* abstraction ScBr3(g) + CH3(g) → ScBr2(g) + CH3Br(g): ωB97X-D3(BJ) Sc-Br distance (reacting bond in the first reactant) 2.41 Å, Sc-Br Mayer bond order (reacting bond in the first reactant) 1.12, Hirshfeld charge on the Sc in the first reactant 0.59 e